{"formula": "PtNb5", "sg": "Cmmm", "xc": "DFT-PBEsol", "crystal density [g/cm^3]": 10.74, "avg. NN distance r_NN [Å]": 2.773, "cell parameter a [Å]": 4.583, "unit-cell edge length b [Å]": 13.44, "lattice constant c [Å]": 3.310, "average Nb-site bond length (12 nearest neighbors) [Å]": 2.940}
{"formula": "Cu4ScMg", "sg": "F-43m", "case": "uniaxial [111] strain of -1%", "xc": "DFT-PBEsol", "remark": "without LO-TO splitting", "highest-frequency Γ mode without LO–TO splitting [cm^-1]": 314}
{"formula": "Ga2Zn2CaBa", "sg": "P-3m1", "xc": "r²SCAN+SOC", "volume [A^3/atom]": 24}
{"formula": "TaVIr2O8", "sg": "Immm", "case": "-1% biaxial strain in the (001) plane", "xc": "optB88-vdW", "electronic DOS in a window of about ±0.4 eV centered on the Fermi energy [states/eV per atom]": 0.384, "spin polarisation of the electronic states near the Fermi level [%]": 28.34, "highest spin magnetic moment among all atomic sites [μ_B]": 1.019}